Formula, Space group, Case, Method, Remark, Formation enthalpy [eV]
Li2BiSbTe4, P2/m, "neutral fluorine in an interstitial position (F_i), 32-atom cell, chemical potentials of the pure elements", r2SCAN+D3(BJ)-ATM, doubtful: it includes the strain energy of another functional's geometry, -2.46
MgCdSTe, I212121, "neutral vacancy on the magnesium sublattice (V_Mg), 32-atom cell, chemical potentials of the pure elements", r2SCAN+rVV10, -, 4.64
ScRuGa, P-62m, "neutral vacancy on the scandium sublattice (V_Sc), 27-atom cell, chemical potentials of the pure elements", rev-vdW-DF2, doubtful: it includes the strain energy of another functional's geometry, 3.24
MgLa2Cu3Zn4, P-4m2, "neutral vacancy on the copper sublattice (V_Cu) (5-fold site), 30-atom cell, chemical potentials of the pure elements", HSE06, doubtful: it includes the strain energy of another functional's geometry, 0.47
HfV2WO10, P4, "neutral interstitial oxygen (O_i), 28-atom cell, chemical potentials of the pure elements", PBEsol, -, 0.26
LiAs, P21/c, "neutral vacancy on the arsenic sublattice (V_As) (site 1 of 2), 32-atom host supercell, Li-rich regime", PET-OMat-S (machine-learned potential), -, -0.13
BaSrPdAg, F-43m, "neutral vacancy on the silver sublattice (V_Ag), 32-atom cell, chemical potentials of the pure elements", PET-OMAD-S (machine-learned potential), -, 0.23
Ti2PBi, P63/mmc, "neutral hydrogen in an interstitial position (H_i), 32-atom cell, chemical potentials of the pure elements", SevenNet-0 (machine-learned potential), -, -0.32
AgSbTe2, P-3m1, "neutral vacancy on the tellurium sublattice (V_Te) (next to 6 Sb), 36-atom cell, chemical potentials of the pure elements", r2SCAN, "doubtful: the cells may differ in a second way, such as a distortion that only some of them made, so their differences needn't come from the stated change", -0.83
RhCoP, P4/nmm, "neutral Co vacancy, 24-atom cell, from the pure elements", r2SCAN, -, 0.61
MgHg2Te3, P3m1, "neutral vacancy on the tellurium sublattice (V_Te) (site 1 of 6), 48-atom cell, chemical potentials of the pure elements", r2SCAN, -, 1.27
InGaPSb, Pmm2, "neutral In-on-Sb antisite (next to 4 In), 32-atom cell, from the pure elements", LDA, doubtful: it includes the strain energy of another functional's geometry, 0.82